DFT results

With r2SCAN+rVV10//rev-vdW-DF2, we obtain for the reaction 5 Ti(CH3)Cl3(g) + 7 Si3H8(g) → Ti5Si3(s) + 3 SiH3CH3(g) + 15 SiH3Cl(g) + 2 CH4(g) (remark: this method missed its lab check, putting depositions too far uphill) a reaction energy (electronic) of -3.79 eV, a ΔG_rxn (200 °C, each gas at 1 bar) of -6.97 eV, a ΔG_rxn (300 °C, each gas at 1 bar) of -7.64 eV and a ΔG_rxn (400 °C, each gas at 1 bar) of -8.28 eV.
Calculations on the reaction Co(acac)2(g) + 2/3 Si3H8(g) → CoSi2(s) + 6/5 CH2CCCCH2(g) + 4 CO(g) + 109/15 H2(g) (acac: acetylacetonate) with r2SCAN+rVV10//rev-vdW-DF2 (remark: this method missed its lab check, putting depositions too far uphill) yield a reaction energy (electronic) of 10.32 eV, a ΔG_rxn (200 °C, each gas at 1 bar) of 1.79 eV, a ΔG_rxn (300 °C, each gas at 1 bar) of 0.33 eV and a ΔG_rxn (400 °C, each gas at 1 bar) of -1.14 eV.
With r2SCAN+rVV10//rev-vdW-DF2, we obtain for the reaction Rh(hfac)(CO)2(g) + 10/3 O3(g) + 5/2 H2(g) → Rh(s) + 7 CO2(g) + 6 HF(g) (hfac: hexafluoroacetylacetonate) (remark: this method missed its lab check, putting depositions too far uphill) a reaction energy (electronic) of -30.00 eV, a ΔG_rxn (200 °C, each gas at 1 bar) of -33.91 eV, a ΔG_rxn (300 °C, each gas at 1 bar) of -34.79 eV and a ΔG_rxn (400 °C, each gas at 1 bar) of -35.66 eV.
With RPBE//rev-vdW-DF2, we obtain for the reaction 13/5 Ti5Si3(s) + SiH4(g) → 11/5 Ti5Si4(s) + 2 TiH2(s) (remark: not checked against measurements) a reaction energy (electronic) of -1.92 eV, a ΔG_rxn (200 °C, each gas at 1 bar) of -0.85 eV, a ΔG_rxn (300 °C, each gas at 1 bar) of -0.65 eV and a ΔG_rxn (400 °C, each gas at 1 bar) of -0.44 eV.
Calculations on the reaction of gaseous TiCl4 with 3 SiH3CH3(g) to give solid TiSi, 2 SiCl2(g), 3 H2(g) and 3 CH4(g) with r2SCAN+rVV10//rev-vdW-DF2 (remark: this method missed its lab check, putting depositions too far uphill) yield a reaction energy (electronic) of 2.61 eV, a ΔG_rxn (200 °C, each gas at 1 bar) of 0.36 eV, a ΔG_rxn (300 °C, each gas at 1 bar) of -0.10 eV and a ΔG_rxn (400 °C, each gas at 1 bar) of -0.56 eV.
Calculations on the reaction 1/2 [Cu(Me-amd)]2(g) + 1/4 O3(g) → Cu(s) + 3/4 HMe-amd(g) + 1/4 CH3NC(CH3)NCO(g) + 1/4 O2(g) (HMe-amd: N,N'-dimethylacetamidine, Me-amd: N,N'-dimethylacetamidinate) with rev-vdW-DF2 (remark: this method missed its lab check, putting depositions too far uphill) yield a reaction energy (electronic) of -1.13 eV, a ΔG_rxn (200 °C, each gas at 1 bar) of -1.60 eV, a ΔG_rxn (300 °C, each gas at 1 bar) of -1.70 eV and a ΔG_rxn (400 °C, each gas at 1 bar) of -1.79 eV.
With RPBE//rev-vdW-DF2, we obtain for the reaction Ni(iPr-amd)2(g) + 3 AlH3(N(CH3)3)(g) → NiAl3(s) + 2 CH3CH(CH3)NC(CH3)NC(CH3)CH3(g) + 3 N(CH3)3(g) + 11/2 H2(g) (iPr-amd: N,N'-diisopropylacetamidinate) (remark: this method missed its lab check, putting depositions too far uphill) a reaction energy (electronic) of -2.12 eV, a ΔG_rxn (200 °C, each gas at 1 bar) of -6.80 eV, a ΔG_rxn (300 °C, each gas at 1 bar) of -7.67 eV and a ΔG_rxn (400 °C, each gas at 1 bar) of -8.55 eV.
With optB88-vdW//rev-vdW-DF2, we obtain for the reaction Mo(CH2CHCH2)Cp(CO)2(g) + 23/3 O3(g) → Mo(s) + 10 CO2(g) + 5 H2O(g) (remark: this method missed its lab check, putting depositions too far uphill) a reaction energy (electronic) of -58.81 eV, a ΔG_rxn (200 °C, each gas at 1 bar) of -62.48 eV, a ΔG_rxn (300 °C, each gas at 1 bar) of -63.33 eV and a ΔG_rxn (400 °C, each gas at 1 bar) of -64.16 eV.
With r2SCAN+rVV10//rev-vdW-DF2, we obtain for formation of solid TiSi2 from gaseous Ti(N(CH3)2)4 and 2 SiH3N(CH3)2 with 4 HN(CH3)2, 2 CH3NCH2 and 2 H2 as gaseous by-products (remark: this method missed its lab check, putting depositions too far uphill) a reaction energy (electronic) of 3.01 eV, a ΔG_rxn (200 °C, each gas at 1 bar) of -0.21 eV, a ΔG_rxn (300 °C, each gas at 1 bar) of -0.85 eV and a ΔG_rxn (400 °C, each gas at 1 bar) of -1.50 eV.
With r2SCAN+rVV10//rev-vdW-DF2, we obtain for the reaction NiCp(NO)(g) + 5 H2O2(g) → Ni(s) + 5 CO2(g) + 15/2 H2(g) + NO(g) (remark: this method missed its lab check, putting depositions too far uphill) a reaction energy (electronic) of -12.46 eV, a ΔG_rxn (200 °C, each gas at 1 bar) of -18.12 eV, a ΔG_rxn (300 °C, each gas at 1 bar) of -19.00 eV and a ΔG_rxn (400 °C, each gas at 1 bar) of -19.89 eV.
Calculations on the reaction WO2Cl2(g) + 2 H2(g) + 2/3 NH3(g) → W(s) + 1/3 N2(g) + 2 HCl(g) + 2 H2O(g) with optB88-vdW//rev-vdW-DF2 (remark: this method missed its lab check, putting depositions too far uphill) yield a reaction energy (electronic) of 1.67 eV, a ΔG_rxn (200 °C, each gas at 1 bar) of 1.32 eV, a ΔG_rxn (300 °C, each gas at 1 bar) of 1.21 eV and a ΔG_rxn (400 °C, each gas at 1 bar) of 1.11 eV.
Calculations on the reaction ScCp2Cl(g) + 8/3 SiH3Cl(g) → ScSi(s) + 1/6 SiCl4(g) + 2 CpH(g) + 3/2 SiCl2(g) + 3 H2(g) with r2SCAN+rVV10//rev-vdW-DF2 (remark: this method missed its lab check, putting depositions too far uphill) yield a reaction energy (electronic) of 4.40 eV, a ΔG_rxn (200 °C, each gas at 1 bar) of 2.46 eV, a ΔG_rxn (300 °C, each gas at 1 bar) of 2.09 eV and a ΔG_rxn (400 °C, each gas at 1 bar) of 1.71 eV.
Calculations on solid platinum formation via PtF6(g) + 3/2 CH3OH(g) → Pt(s) + 3/2 CO(g) + 6 HF(g) with rev-vdW-DF2 (remark: this method missed its lab check, putting depositions too far uphill) yield a reaction energy (electronic) of -6.21 eV, a ΔG_rxn (200 °C, each gas at 1 bar) of -9.77 eV, a ΔG_rxn (300 °C, each gas at 1 bar) of -10.46 eV and a ΔG_rxn (400 °C, each gas at 1 bar) of -11.14 eV.
With rev-vdW-DF2, we obtain for the reaction 19 Mo2N(s) + Mo(N(CH3)2)4(g) → 8 Mo2C(s) + 23 MoN(s) + 12 H2(g) (remark: this method missed its lab check, putting depositions too far uphill) a reaction energy (electronic) of -6.73 eV, a ΔG_rxn (200 °C, each gas at 1 bar) of -14.09 eV, a ΔG_rxn (300 °C, each gas at 1 bar) of -15.07 eV and a ΔG_rxn (400 °C, each gas at 1 bar) of -16.05 eV.
Calculations on the reaction of gaseous ZrCl4 with 4 SiH3N(CH3)2(g) to give solid ZrSi2, 4 CH3NCH2(g), 2 SiCl2(g) and 8 H2(g) with r2SCAN+rVV10//rev-vdW-DF2 (remark: this method missed its lab check, putting depositions too far uphill) yield a reaction energy (electronic) of 10.11 eV, a ΔG_rxn (200 °C, each gas at 1 bar) of 3.69 eV, a ΔG_rxn (300 °C, each gas at 1 bar) of 2.57 eV and a ΔG_rxn (400 °C, each gas at 1 bar) of 1.44 eV.
With optB88-vdW//rev-vdW-DF2, we obtain for 5 MoO2Cl2(g) + 3 SiCl4(g) + 21 H2(g) → Mo5Si3(s) + 22 HCl(g) + 10 H2O(g) (remark: this method missed its lab check, putting depositions too far uphill) a reaction energy (electronic) of 10.99 eV, a ΔG_rxn (200 °C, each gas at 1 bar) of 9.71 eV, a ΔG_rxn (300 °C, each gas at 1 bar) of 9.06 eV and a ΔG_rxn (400 °C, each gas at 1 bar) of 8.44 eV.